Calculations on the Y-Ni-Sn compound Y₂Ni₂Sn [P4/mbm] with r2SCAN, harmonic yield a lowest optical phonon at Γ (negative if imaginary) by r2SCAN of 71 cm⁻¹, a highest phonon at Γ without the LO shift by r2SCAN of 196 cm⁻¹, a lowest phonon among the waves that double the cell (negative if imaginary) by r2SCAN of 51 cm⁻¹, a most imaginary phonon (negative, or 0 if there is none) by r2SCAN of 0 cm⁻¹, a top of the phonon spectrum by r2SCAN of 196 cm⁻¹ and a mean phonon frequency by r2SCAN of 124 cm⁻¹.
Calculations on Y2RuGa6 [Fm-3m] with r2SCAN, harmonic yield a lowest optical phonon at Γ (negative if imaginary) by r2SCAN of 102 cm⁻¹, a highest phonon at Γ without the LO shift by r2SCAN of 252 cm⁻¹, a lowest phonon among the waves that double the cell (negative if imaginary) by r2SCAN of -17 cm⁻¹, a most imaginary phonon (negative, or 0 if there is none) by r2SCAN of -17 cm⁻¹ and a top of the phonon spectrum by r2SCAN of 263 cm⁻¹.
Calculations on B₉O₁₃Cl [P2₁] with r2SCAN+rVV10, harmonic yield a lowest optical phonon at Γ (negative if imaginary) by r2SCAN of 43 cm⁻¹, a highest phonon at Γ without the LO shift by r2SCAN of 1537 cm⁻¹, a lowest phonon among the waves that double the cell (negative if imaginary) by r2SCAN of 12 cm⁻¹, a most imaginary phonon (negative, or 0 if there is none) by r2SCAN of 0 cm⁻¹, a top of the phonon spectrum by r2SCAN of 1544 cm⁻¹ and a mean phonon frequency by r2SCAN of 702 cm⁻¹.
Calculations on cubic perovskite cesium cadmium fluoride [Pm3̄m] with r2SCAN, harmonic yield a lowest optical phonon at Γ (negative if imaginary) by r2SCAN of 84 cm⁻¹, a highest phonon at Γ without the LO shift by r2SCAN of 374 cm⁻¹, a lowest phonon among the waves that double the cell (negative if imaginary) by r2SCAN of 61 cm⁻¹, a most imaginary phonon (negative, or 0 if there is none) by r2SCAN of 0 cm⁻¹, a top of the phonon spectrum by r2SCAN of 469 cm⁻¹ and a mean phonon frequency by r2SCAN of 173 cm⁻¹.
Calculations on SrGeN2 [P212121] with r2SCAN, harmonic yield a lowest optical phonon at Γ (negative if imaginary) by r2SCAN of 39 cm⁻¹, a highest phonon at Γ without the LO shift by r2SCAN of 785 cm⁻¹, a lowest phonon among the waves that double the cell (negative if imaginary) by r2SCAN of 69 cm⁻¹, a most imaginary phonon (negative, or 0 if there is none) by r2SCAN of 0 cm⁻¹, a top of the phonon spectrum by r2SCAN of 806 cm⁻¹ and a mean phonon frequency by r2SCAN of 354 cm⁻¹.
Calculations on SrScO(BO₃) [Pnma] with r2SCAN, harmonic yield a lowest optical phonon at Γ (negative if imaginary) by r2SCAN of 59 cm⁻¹, a highest phonon at Γ without the LO shift by r2SCAN of 1376 cm⁻¹, a lowest phonon among the waves that double the cell (negative if imaginary) by r2SCAN of 36 cm⁻¹, a most imaginary phonon (negative, or 0 if there is none) by r2SCAN of 0 cm⁻¹, a top of the phonon spectrum by r2SCAN of 1376 cm⁻¹ and a mean phonon frequency by r2SCAN of 450 cm⁻¹.
Calculations on RbTaB₂O₆ [Pmn2₁] with r2SCAN, harmonic yield a lowest optical phonon at Γ (negative if imaginary) by r2SCAN of -10 cm⁻¹, a highest phonon at Γ without the LO shift by r2SCAN of 1529 cm⁻¹, a lowest phonon among the waves that double the cell (negative if imaginary) by r2SCAN of -41 cm⁻¹, a most imaginary phonon (negative, or 0 if there is none) by r2SCAN of -41 cm⁻¹ and a top of the phonon spectrum by r2SCAN of 1539 cm⁻¹.
With r2SCAN+rVV10, harmonic, we obtain for PbO (lead(II) oxide) [Pmn2₁] a lowest optical phonon at Γ (negative if imaginary) by r2SCAN of 58 cm⁻¹, a highest phonon at Γ without the LO shift by r2SCAN of 441 cm⁻¹, a lowest phonon among the waves that double the cell (negative if imaginary) by r2SCAN of 15 cm⁻¹, a most imaginary phonon (negative, or 0 if there is none) by r2SCAN of 0 cm⁻¹, a top of the phonon spectrum by r2SCAN of 535 cm⁻¹ and a mean phonon frequency by r2SCAN of 204 cm⁻¹.
With r2SCAN, harmonic, we obtain for AgInS₂ (silver indium sulfide) [R3̄m] (element: Ag) a lowest optical phonon at Γ (negative if imaginary) by r2SCAN of 61 cm⁻¹, a highest phonon at Γ without the LO shift by r2SCAN of 279 cm⁻¹, a lowest phonon among the waves that double the cell (negative if imaginary) by r2SCAN of 29 cm⁻¹, a most imaginary phonon (negative, or 0 if there is none) by r2SCAN of 0 cm⁻¹, a top of the phonon spectrum by r2SCAN of 295 cm⁻¹ and a mean phonon frequency by r2SCAN of 148 cm⁻¹.
Calculations on TaPt2 [I4/mmm] with r2SCAN, harmonic yield a lowest optical phonon at Γ (negative if imaginary) by r2SCAN of 110 cm⁻¹, a highest phonon at Γ without the LO shift by r2SCAN of 180 cm⁻¹, a lowest phonon among the waves that double the cell (negative if imaginary) by r2SCAN of -33 cm⁻¹, a most imaginary phonon (negative, or 0 if there is none) by r2SCAN of -33 cm⁻¹ and a top of the phonon spectrum by r2SCAN of 190 cm⁻¹.
Calculations on TlTaB₂O₆ [Pmn2₁] with r2SCAN, harmonic yield a lowest optical phonon at Γ (negative if imaginary) by r2SCAN of -17 cm⁻¹, a highest phonon at Γ without the LO shift by r2SCAN of 1510 cm⁻¹, a lowest phonon among the waves that double the cell (negative if imaginary) by r2SCAN of -46 cm⁻¹, a most imaginary phonon (negative, or 0 if there is none) by r2SCAN of -46 cm⁻¹ and a top of the phonon spectrum by r2SCAN of 1523 cm⁻¹.
Calculations on BiCdWO4(AsO4) [I-4] with r2SCAN, harmonic yield a lowest optical phonon at Γ (negative if imaginary) by r2SCAN of 63 cm⁻¹, a highest phonon at Γ without the LO shift by r2SCAN of 902 cm⁻¹, a lowest phonon among the waves that double the cell (negative if imaginary) by r2SCAN of -59 cm⁻¹, a most imaginary phonon (negative, or 0 if there is none) by r2SCAN of -59 cm⁻¹ and a top of the phonon spectrum by r2SCAN of 903 cm⁻¹.